DFT results

Task: estimate the ωB97X-D3(BJ) result for the reactant complex of the gas-phase ligand exchange Ni(acac)2 + BH3 → NiH(acac) + BH2OC(CH3)(CHC(CH3)(O)) (triplet; acac: acetylacetonate).
Answer: B–O separation for the bond created by the reaction 2.97 Å and Mayer bond order of the B–O bond formed in the reaction 0.00

Q: What does B3LYP-D4/C-PCM give for the intermediate in the aqueous cleavage of the B-O bond of B(OH)2-OPO(OH)2 (a cluster model of borophosphosilicate glass) by HF with H3O⁺ (3 further explicit waters, etchant at 1 mol/L, its parts already together, associative path; at this point: adduct)?
A: The B–O_LG distance (LG: leaving group) is 1.507 Å, the B–F distance to the incoming group is 1.414 Å and the angle subtended at the central atom by the added group and the leaving group is 106 deg.